clean (0001) facet of Ru, tricarbonyl(1,3-cyclohexadiene)ruthenium adsorbed on a full inhibitor layer of (dimethylamino)trimethylsilane (bound by SiMe3(NMe2) → SiC5H14N* + ½ H2; 1.9 per nm²), 1.57 nm² cell
functional: r2SCAN+rVV10
remark: not checked against measurements; it binds more strongly between the inhibitors
molecular adsorption energy (negative if bound): -0.51 eV

methylated amorphous SiO2 (a model of SiOCH), with 2.8 Si-CH3 and 1.4 OH per nm², carrying the product of C-H* + RuO4 → C-(RuO4·H)*, H2 adsorbed, 1.45 nm² cell
functional: rev-vdW-DF2//r2SCAN+rVV10
remark: not checked against measurements; one patch of a glass that a learned potential made; the slab may have a lower form
molecular adsorption energy (negative if bound): -0.06 eV

clean (110) facet of W, H2 adsorbed on a full inhibitor layer of benzaldehyde (bound by benzaldehyde → C7H5O* + ½ H2; 2.0 per nm²), 1.48 nm² cell
functional: optB88-vdW//r2SCAN+rVV10
remark: r2SCAN+rVV10 missed its lab check on layers' densities and losses
molecular adsorption energy (negative if bound): 0.00 eV

clean TiN(100), bis(cyclopentadienyl)dihydridomolybdenum adsorbed, 1.16 nm² cell
functional: r2SCAN+rVV10
remark: not checked against measurements; crowded by its periodic images; the adsorbed molecule has a nearly broken bond
molecular adsorption energy (negative if bound): -2.17 eV

a-Al2O3 with a surface OH coverage of 7.2 per nm², MoCl5 adsorbed on a full inhibitor layer of butylphosphonic acid (bound by BuPO3H2 + OH* → PC4H10O3* + H2O; 5.4 per nm²), less one molecule per cell,, 1.11 nm² cell
functional: r2SCAN+rVV10
remark: not checked against measurements; includes a rearrangement of the surface; one patch of a glass that a learned potential made; the reference layer relaxed to a lower form; the slab has a lower form
molecular adsorption energy (negative if bound): -1.52 eV

clean (110) facet of Mo, Mo(CO)6 adsorbed on a full inhibitor layer of pyridine (bound by pyridine → C5H4N* + ½ H2; 4.6 per nm²), 1.54 nm² cell
functional: optB88-vdW//r2SCAN+rVV10
remark: not checked against measurements
molecular adsorption energy (negative if bound): -0.57 eV

a-Si3N4 with an areal density of 4.3 per nm² for NH2 and 4.3 per nm² for NH, Hf(NO3)4 adsorbed on a full inhibitor layer of acetylacetone (enol) (bound by Hacac + NH2* → C5H7O2* + NH3; 3.4 per nm²), less one molecule per cell,, 1.16 nm² cell
functional: rev-vdW-DF2//r2SCAN+rVV10
remark: not checked against measurements; one patch of a glass that a learned potential made; the slab has a lower form
molecular adsorption energy (negative if bound): -1.51 eV

clean (111) facet of Cu, tetrakis(ethylmethylamido)hafnium adsorbed on a full inhibitor layer of ethanol (bound by EtOH → C2H5O* + ½ H2; 4.7 per nm²), 1.48 nm² cell
functional: r2SCAN+rVV10
remark: not checked against measurements
molecular adsorption energy (negative if bound): -0.73 eV

a-HfO2 with a surface OH coverage of 6.7 per nm², tetrakis(dimethylamido)hafnium adsorbed on a full inhibitor layer of 3-hexyne (bound by hexyne + H* → C6H11*; 2.5 per nm²), 1.19 nm² cell
functional: optB88-vdW//r2SCAN+rVV10
remark: not checked against measurements; one patch of a glass that a learned potential made
molecular adsorption energy (negative if bound): -1.02 eV